{"compound": "AuCuSc2O4", "space_group": "No. 187", "system": "9 GPa", "method": "DFT-PBEsol", "calculated energy gap [eV]": 1.87}
{"compound": "ordered W0.5Mo0.5", "space_group": "No. 38", "system": "under uniaxial strain of +1.5% in the [010] direction, other dimensions fixed", "method": "DFT-PBEsol", "calculated energy gap [eV]": 0.00}
{"compound": "6H-GeC", "space_group": "P63mc", "system": "started as P63mc (form 1)", "method": "LDA (VWN)", "calculated energy gap [eV]": 2.03}
{"compound": "GeGaSbS4", "space_group": "No. 119", "method": "DFT-PBEsol", "calculated energy gap [eV]": 0.00}
{"compound": "CoVO4", "space_group": "Cmmm", "system": "+1% biaxial strain in the (010) plane", "method": "RPBE", "calculated energy gap [eV]": 0.00}
{"compound": "SnSi4Ge5", "space_group": "Cm", "system": "+1.2% biaxial strain in the (010) plane", "method": "GFN1-xTB (tight binding)", "calculated energy gap [eV]": 0.28}
{"compound": "NiAuSn6Bi2", "space_group": "No. 5", "system": "-2.25% equibiaxial strain in (010), other strain components zero", "method": "DFT-PBE", "calculated energy gap [eV]": 0.00}
{"compound": "ordered Hf0.25Zr0.75S2", "space_group": "No. 1", "system": "-0.8% strain applied along the [100] axis", "method": "HSE06@PBE", "calculated energy gap [eV]": 1.70}